First-principles data

When the reaction Si (adatom) + In (top layer) → Si (top layer) + In (adatom) (an adatom's exchange into the top layer) on bare InP(110) surface (1.47 nm² supercell) is calculated with RPBE//r²SCAN+rVV10 (remark: not checked against measurements), the activation energy is 0.26 eV and the energy barrier of the reverse step is 1.71 eV.
We ran r²SCAN + Boltzmann transport with a constant mean free path on Pd$_{2}$Ga in Pnma, no. 62 (r2SCAN-relaxed structure, b < a < c) (remark: this method missed its lab check; the bands' parts of the mean Hall coefficient nearly cancel, so unequal scattering could change even its sign) and found that its apparent carrier conc. n$_{Hall}$ at 295 K (from magnitude of avg. R$_{H}$) is 8.82 ×10²² cm⁻³ and its 295 K Hall mobility per nm of MFP is 0.547 cm²/(V s).
We ran r²SCAN-D4/SMD//B3LYP-D4 with no outer waters on the aqueous equilibrium [Co(H2O)6]²⁺ + C10H12N2O8⁴⁻ ⇌ [Co(C10H12N2O8)(H2O)]²⁻ + 5 H2O (ligand, in any protonation state: ethylenediaminetetraacetate) (remark: the same calculation in ωB97M-V/SMD missed its lab check; the method's mean absolute error on like measurements is 8.8 log units) and found that its log10 of the stability constant at 25 °C is 44.3.
We ran LAK on r²SCAN geometries on a metal with a share of the trapped electrons at interstitial H (charge -1; with two electrons trapped on metals) in amorphous In-Ga-Zn oxide (In:Ga:Zn = 3:1:1) (remark: such values missed their lab check; a learned potential made the glass; most sites may ionize in a larger cell; some sites include a lasting rearrangement of the glass; most sites are probably less stable than at charge +1) and found that its average absolute value of e²qQ/h (C_Q) for ⁷¹Ga at 5 such sites occupied by gallium is 23.5 MHz, its ⁷¹Ga QCC magnitude (C_Q), min. of 5 sites where the metal is Ga is 11.0 MHz, its upper end of the range of unsigned ⁷¹Ga quadrupole couplings C_Q at 5 such gallium sites is 40.1 MHz and its 1σ spread in the absolute ⁷¹Ga quadrupole coupling constant C_Q across 5 sites where the atom is Ga is 12.0 MHz.
When the reaction Rh(MeCp)* + O* → Rh(cyclo[C(CH2)CHCHCHCH])* + OH* on Rh(211) is calculated with rev-vdW-DF2, the C-H bond length in the transition state (breaking bond) is 1.40 Å, the H-O bond length in the transition state (forming bond) is 1.31 Å, the abs(ν$_{imag}$) at the TS, rigid slab is 1492 cm⁻¹, the q$_{Bader}$(ads) at the TS is -0.68 e and the ZPE correction to the forward barrier is -0.16 eV.
When a neutral Kr atom interacting with a neutral Sb atom in vacuum (lowest electronic state found, relative to the separated-atom limit) is calculated with scalar-relativistic PBE0 (remark: not checked against measurements), the pair interaction energy at an interatomic distance of 2.2 Å is 3.442 eV, the pair interaction energy at an interatomic distance of 2.4 Å is 2.173 eV, the pair interaction energy at an interatomic distance of 2.6 Å is 1.544 eV, the pair interaction energy at an interatomic distance of 2.8 Å is 0.866 eV, the pair interaction energy at an interatomic distance of 3 Å is 0.478 eV and the pair interaction energy at an interatomic distance of 3.25 Å is 0.221 eV.
When solid Zn(C13H30N3S)2 (C13H30N3S has SMILES CC(C)(C)N=S(C)(=NC(C)(C)C)[N-]C(C)(C)C) (disordered molecular crystal modeled as ordered, space group C2/c, 2 formula units in the primitive cell) is calculated with r²SCAN+rVV10//rev-vdW-DF2 (remark: the same calculation in rev-vdW-DF2 missed its lab check on differences between like compounds), the electronic sublimation energy (no vibrational corrections) is 162.3 kJ/mol and the sublimation enthalpy at 298 K from the static energy with a −2RT correction is 157.3 kJ/mol.
We ran B3LYP-D4/C-PCM with no outer waters on aqueous C6H20N4²⁺ (singlet, protonated at amine N ×2; ligand, in any protonation state: triethylenetetramine) and found that its maximum harmonic frequency ω$_{max}$ is 3574 cm⁻¹.
When Al(CH$_{3}$)Br$_{2}$* → Al(CH$_{3}$)Br* + Br* on the Al-terminated Al$_{3}$Ta(110) surface is calculated with rev-vdW-DF2 (remark: this method missed its lab check), the activation energy from the adsorbed reactant is 0.43 eV and the apparent activation energy relative to the gas-phase reactant is -1.66 eV.
We ran PBEsol ΔSCF on r²SCAN+rVV10 geometries on a C atom (in C2F4; bonded to 2 F and C, and to O of the surface) of reacted C2F4 (turned into C2HF4O (with OH from the slab, on Si)) on hydroxylated α-cristobalite SiO$_{2}$(101) (single silanols, 4.9 OH/nm²) (areal coverage of 0.61 per square nanometer) (remark: its lab check passed, but had no case like this; other products may be lower) and found that its C 1s XPS peak position on a binding-energy scale zeroed at the adsorbate-free surface's vacuum level and calibrated with one measured line is 296.80 eV.
We ran HSE06//r²SCAN+rVV10 on HF-modified AlN(0001) (6.0 HF adsorbed per nm², top Al initially 75% NH$_{2}$-capped and 25% NH$_{3}$-capped) (1.00 nm² supercell) (remark: the polar slab has an unscreened field) and found that its vacuum level shift relative to the unmodified surface, referenced to the electrostatic potential deep in the slab is 0.27 eV.
We ran r²SCAN+rVV10//rev-vdW-DF2 on HBr adsorbed on Mo(111) (remark: the same calculation in rev-vdW-DF2 missed its lab check on binding energies) and found that its G$_{ads}$ (harmonic), 10 Pa, 200 °C is 0.52 eV, its G$_{ads}$ (harmonic), 10 Pa, 300 °C is 0.73 eV and its G$_{ads}$ (harmonic), 10 Pa, 400 °C is 0.94 eV.
When the gas-phase ion-pair formation e⁻ + Mo(NtBu)(OH)2 → Mo(NtBu)(OH)⁺ + OH⁻ + e⁻ is calculated with B2GP-PLYP-D3(BJ)//ωB97X-D3(BJ) (remark: not checked against measurements; a ground state's spin is unsure; spin-contaminated), the 0 K thermochemical threshold energy is 9.63 eV.
When the removal of one surface atom as SiO(g) on Si0.5Ge0.5(100)-(2×1), with one H on each dimer atom, after adsorbing 0.8 O per nm² (1.23 nm² cell) is calculated with RPBE//r²SCAN+rVV10 (remark: not checked against measurements; a rebuilt layer, which a real surface needn't reach; an upper bound; one random arrangement of the alloy), the E$_{rem}$, lowest value among the sites found, any ligands sourced from the surface is 3.46 eV.
We ran RPBE//r²SCAN+rVV10 on the reaction Hf(MeCp)2Me2 → C14H19Hf* + H* (by C-H scission; Hf(MeCp)2Me2 = dimethylbis(methylcyclopentadienyl)hafnium) on bare (111) face of platinum (surface cell area 1.07 nm²) (remark: r2SCAN+rVV10 missed its lab check on barriers; a lower path may exist; its electronic state is in doubt) and found that its E$_{TS}$ relative to the separated reactants is 1.58 eV.
When perovskite CaTiO3 ((110) film at +2% biaxial strain, space group Pna21, pseudocubic axes a ≤ b, single domain at 0 K and fixed strain) is calculated with DFT (PBEsol) (remark: the same calculation in r2SCAN+rVV10 missed its lab check; the cell is polar, so this may be a frozen ferroelectric's response; r2SCAN+rVV10 overestimates undoped CaTiO3's permittivity), the isotropic average of the static dielectric tensor is 172, the static out-of-plane permittivity is 226, the ε$_{a}$(0) is 225, the static permittivity ε$_{b}$ is 225 and the ε$_{c}$(0) is 66.8.
We ran CCSD(T)//ωB97X-D3(BJ) on the gas-phase DEA reaction HfOCl + e⁻ → HfO⁻ + Cl (remark: not checked against measurements) and found that its 0 K thermochemical threshold energy is 3.54 eV.
We ran HISS on O vacancy with added N near the amorphous Al$_{2}$O$_{3}$/amorphous InGa$_{3}$Zn$_{2}$O$_{8}$ interface (2.6 Å into the a-InGa$_{3}$Zn$_{2}$O$_{8}$ from interface 1) (remark: one site in one model; a metastable level in HSE06; the glass itself may hold the carrier; the same calculation in HSE06 missed its lab check) and found that its (+1/0) charge transition level above the a-InGa$_{3}$Zn$_{2}$O$_{8}$ VBM is 3.25 eV.
We ran r2SCAN meta-GGA on an O atom (neighbours Zn at 1.90 Å (which has 4 O), Zn at 1.99 Å (4 O), In at 2.16 Å (6 O); 3.13 Å from the defect) at interstitial H (charge -1; as H on metal; nearest metals Zn at 1.7 Å, In at 1.9 Å, Zn at 2.5 Å, In at 2.9 Å and Zn at 3.2 Å) in amorphous 1:1:4 indium-gallium-zinc oxide (remark: not checked against measurements; a learned potential made the glass; usually not the lowest form at this charge; without the cell's charged background, about 0.2 eV higher per unit of positive charge; with the core hole its sign may differ) and found that its initial-state contribution to the O 1s binding energy shift from the average over O atoms in the defect-free film is -0.83 eV and its change in the atom's initial-state O 1s binding energy on introducing the defect is -0.60 eV.
We ran r²SCAN + defect scattering theory on interstitial Al in Cu2Al3 in P-3m1 (remark: not checked against measurements) and found that its Δρ$_{0}$,avg/c in the dilute limit is 7.72 μΩ cm per at.%, its Δρ$_{0}$,a/c in the dilute limit is 6.31 μΩ cm per at.% and its c-axis residual resistivity per atomic percent in the dilute limit is 10.6 μΩ cm per at.%.
We ran LC-ωPBE-D3(BJ)/SMD//B3LYP-D4 with no outer waters on the aqueous binding of C$_{4}$H$_{5}$NO$_{4}$²⁻ to [Co(H$_{2}$O)$_{6}$]²⁺ yielding [Co(C$_{4}$H$_{5}$NO$_{4}$)(H$_{2}$O)$_{3}$] + 3 H$_{2}$O (ligand, in any protonation state: iminodiacetate) (remark: the same calculation in ωB97M-V/SMD missed its lab check; the method's mean absolute error on like measurements is 8.8 log units) and found that its log10 of the stability constant at 25 °C is 22.9.
When the reaction AsHC(CH3)3* → AsH* + H* + CH2C(CH3)2(g) (β-hydride elimination; the group's β H atom goes to a surface Si atom that is two bonds from its site) at the two atoms of one dimer (Si-AsHC(CH3)3 and Si-H) on clean Si(001)-(2×1) apart from the reaction site (2.36 nm² supercell) is calculated with r²SCAN+rVV10 (remark: a bare dimer is flat rather than buckled in some state), the ΔE$_{ZPE}$ of activation is -0.21 eV and the ZPE correction to the reaction energy, with separated products as the final state is -0.19 eV.
We ran DFT (PBEsol) on a rutile-type TiO$_{2}$–HfO$_{2}$ superlattice with (001) interfaces (sublayers of 2 and 2 cation planes, stress-free I$\bar{4}$ structure, axes as in undistorted rutile, ordered a ≤ b) (remark: the same calculation in r2SCAN+rVV10 missed its lab check; functionals give different space groups; undoped rutile TiO2 comes out much too soft) and found that its frequency of the a-polarised soft phonon is 88 cm⁻¹, its ω$_{soft}$ (E ∥ b) is 88 cm⁻¹, its soft TO mode frequency for E ∥ c is 163 cm⁻¹, its soft-mode fraction of the ionic dielectric constant along a is 0.12, its relative contribution of the soft mode to the lattice dielectric constant along b is 0.12 and its relative contribution of the soft mode to the lattice dielectric constant along c is 0.10.
We ran ωB97M-V//ωB97X-D3(BJ) on gaseous CNMe (name: methyl isocyanide) (remark: not checked against measurements; the ion is at best metastable; a dipole-bound anion wouldn't show in this basis) and found that its EA (adiabatic, anion made up of loosely associated fragments) is -0.23 eV.
When the gas-phase dissociative ionization e⁻ + GeH(vinyl) → Ge(vinyl) + H⁺ + 2 e⁻ is calculated with r²SCAN-D4//ωB97X-D3(BJ) (remark: not checked against measurements), the 0 K thermochemical threshold energy is 16.45 eV.
When a F interstitial defect ($\mathrm{F_{i}}$) in monoclinic HfO$_{2}$ in P2$_{1}$/c, no. 14 (N↑ − N↓ equivalent to 2 μB at q = +1 and 1 μB at q = 0, higher-lying local minimum at q = +1) is calculated with DD-r²SCAN (remark: the same atoms are lower as another defect; from an extrapolated curve; such values missed their lab check), the Franck–Condon energy E$_{FC}$ in final charge state +1, from the ground-state geometry of initial charge state 0 is 1.20 eV and the S$_{HR}$ in charge state +1, from the geometry of charge state 0 is 40.
When a self-trapped hole center in the peroxide configuration (q = +2) in a low-density (5.53 g/cm³) a-InGaZnO$_{4}$ model (on atoms no more than a few Å from an O site at the VB top that originally had one Ga–O bond of 1.84 Å and Zn–O bonds of 1.87 and 1.91 Å) is calculated with HSE06 (relaxed in HSE06) (remark: a learned potential made the glass; not checked against measurements, and a related check on crystals missed; one site in one model; the glass itself moved as HSE06 relaxed it), the effective U of the defect is -0.47 eV.
We ran transition-state theory on rev-vdW-DF2//r²SCAN+rVV10 on (dimethylamino)trimethylsilane adsorbed on GaN(0001) with 75% of the surface Ga atoms bearing OH and 25% bearing H$_{2}$O (surface cell area 1.05 nm²) (remark: not checked against measurements; the polar slab has an unscreened field; the slab has a lower form) and found that its log10 of the rate constant for non-dissociative desorption in s⁻¹ at 150 °C is 12.3.
When H2O adsorbed on a full inhibitor layer of methanesulfonic acid (bound by MeSO3H + NH2* → CH3SO3* + NH3; 3.4 per nm²) on amorphous Si$_{3}$N$_{4}$ with 4.3×10¹⁴ cm⁻² NH$_{2}$ and 4.3×10¹⁴ cm⁻² NH (A = 1.16 nm², P = 10 Pa) is calculated with transition-state theory on optB88-vdW//r²SCAN+rVV10 (remark: r2SCAN+rVV10 missed its lab check on layers' densities and losses; one patch of a glass that a learned potential made; the slab has a lower form), the log10 of the equilibrium fractional coverage by the intact molecule at 250 °C, ignoring reactions is -6.0.
We ran r²SCAN+rVV10 on the reaction HfCl4 → HfCl3* + Cl* (dissociative adsorption) on bare hexagonal La2O3(0001) (1.20 nm² supercell) (remark: this method missed its lab check on barriers; a lower path may exist; the saddle may be that of another motion) and found that its energy barrier measured from the adsorbed state is 0.71 eV, its E$_{TS}$ relative to separated reactants is -2.17 eV and its energy barrier of the reverse step is 0.03 eV.
We ran r²SCAN+rVV10 on the reaction Mg(OCH3)* + Cl* + CH3OH(g) → Mg(OCH3)2* + HCl(g) at a top Mg atom (originally bonded to 5 Cl) on MgCl$_{2}$(10$\bar{1}$4) slab (1.56 nm² supercell) (remark: not checked against measurements) and found that its reaction energy of the ligand uptake step is 0.26 eV.
When an O atom (bonded to 2 In and 2 Zn; 3.94 Å from the defect) at interstitial H (charge +1; as a hydroxyl; nearest metals Zn at 2.6 Å, Zn at 2.6 Å, In at 2.6 Å, Zn at 2.8 Å and Zn at 2.8 Å) in amorphous 5:1:6 indium-gallium-zinc oxide is calculated with r2SCAN meta-GGA (remark: not checked against measurements; a learned potential made the glass; includes a lasting rearrangement of the glass; without the cell's charged background, about 0.2 eV higher per unit of positive charge; with the core hole its sign may differ), the initial-state contribution to the O 1s binding energy shift from the average over O atoms in the defect-free film is 0.18 eV and the change in the atom's initial-state O 1s binding energy on introducing the defect is -0.03 eV.